First-principles data

## interstitial indium near the interface between amorphous Al2O3 and the underlying amorphous InGa3Zn2O8, 5.7 Å into the amorphous InGa3Zn2O8 from interface 2, bonded to 6 O at charge +3, bonded to 1 In + 3 O at charge +1, Fermi level at the VBM of amorphous InGa3Zn2O8, against tetragonal In
HISS results
remark: one site in one model; a hybrid's energy for a metal is a doubtful reference; not checked against measurements
E_f (q = +2): -5.33 eV
E_f (q = +1): -2.43 eV

## interstitial hydrogen near the interface between amorphous HfO2 and the underlying amorphous In2O3, within amorphous In2O3, 0.9 Å off interface 1, attached to 1 O in charge state q = +1, to 2 In in charge state q = -1, electron chemical potential at the VBM of a-In2O3, H2 molecules as reference
r2SCAN results
remark: one site in one model; its depth differs with its charge; not checked against measurements
E_f (q = -1): 3.10 eV

## PF(ads) on NiAl(100) with Al termination
RPBE//rev-vdW-DF2 results
remark: the same calculation in rev-vdW-DF2 missed its lab check; some starts fell apart, so it may be short-lived
formation energy E_f with respect to gaseous HF, PH3 and H2: -1.83 eV

## V_O near the SiO2/4H-SiC(1-100) interface, 5.5 Å into the amorphous SiO2 from interface 1, at a site bonded to 2 Si, Fermi level at the VBM of 4H-SiC, against O2 molecules
HSE06 results
remark: one site in one model; not checked against measurements
E_f (q = +2): 4.99 eV
E_f (q = +1): 5.83 eV
E_f (q = 0): 6.07 eV

## NH2NH adsorbed on Ru(10-15) precovered with 1.8 (EtCp) per nm², 1.69 nm² cell
RPBE//rev-vdW-DF2 results
remark: the same calculation in rev-vdW-DF2 missed its lab check on clean surfaces
reaction energy of formation from gaseous NH3 and gaseous H2: 1.42 eV

## oxygen vacancy in amorphous In–Si–O (In:Si = 5:1), averaged over 6 sites having 4 In about the O site, Fermi energy at the conduction band edge, with respect to ½O2
HSE06 results
remark: a learned potential made the glass; not checked against measurements; some of its traps are shallow in r2SCAN, and may ionise in a larger cell
E_f (q = 0): 3.17 eV

## SiH2I adsorbed on Si-terminated PtSi(011) (b < a < c) precovered with 6.3 I nm⁻², cell cross-section 1.58 nm^2
rev-vdW-DF2 results
remark: this method missed its lab check on clean surfaces; the surface itself rearranges
formation energy E_f with respect to gaseous SiH4, HI and H2: -0.55 eV
E_ads − E_ads(clean surface), positive if weaker: 1.24 eV

## HCO* on Cl-precovered Mo(321), 7.2 Cl nm⁻², cell cross-section 1.11 nm^2
r2SCAN+rVV10//rev-vdW-DF2 results
remark: the same calculation in rev-vdW-DF2 missed its lab check on clean surfaces
formation energy E_f with respect to gaseous CH4, H2O and H2: 0.86 eV
E_ads − E_ads(clean surface), positive if weaker: 0.65 eV